Calculated properties

clean Pt(111) surface, surface Pt atom (bonded to 9 Pt, and to Si of the adsorbate; 0.2 Å above the adsorbate-free surface's top heavy atom; one of 2 alike) beside the adsorbed product of the step SiMe3* → SiMe2* + Me* (earlier: SiMe3(NMe2) dissociates at its bond to NMe2), coverage 0.94 per nm²; r2SCAN ΔSCF on r2SCAN+rVV10 geometries (remark: its lab check passed, but had no case like this; the program warned about the relaxation's electronic state; the product may have lower forms); Pt 4f7/2 binding energy (referenced to the Fermi level, calibrated to one measured line) 71.41 eV; Pt 4f7/2 relative binding energy (substrate line set to zero) 0.35 eV; initial-state Pt 4f7/2 chemical shift referenced to the substrate signal -0.10 eV; final-state contribution to the Pt 4f7/2 core-level shift relative to the substrate peak 0.45 eV